RbH2PO3 in P21/c, (011) surface, ending in H over H and O, from the bulk band edges / HSE06 / ionization energy: 7.6 eV
TmNiBi in F-43m, (100) surface, ending in half a plane of Ni over TmBi, from the bulk band edges / HSE06 (remark: 4f levels left out) / ionization energy: 3.6 eV
gamma-Ge3N4, vacancy on the germanium sublattice (VGe), site 16d at 0.5 0.5 0.5 / HSE06 / transition level above valence band (+1/0): 1.43 eV / transition level below conduction band (+1/0): 2.01 eV / transition level above valence band (0/-3): 1.88 eV / transition level below conduction band (0/-3): 1.56 eV / transition level above valence band (-3/-4): 2.11 eV / transition level below conduction band (-3/-4): 1.34 eV
orthorhombic BaTeS<sub>3</sub> in Pnma, Dy at the Te position / r2SCAN+rVV10 with HSE06 band edges (remark: further charges may be stable; 4f levels left out) / transition level above valence band (+3/+1): 0.24 eV / transition level below conduction band (+3/+1): 2.44 eV / transition level above valence band (+1/-1): 0.97 eV / transition level below conduction band (+1/-1): 1.71 eV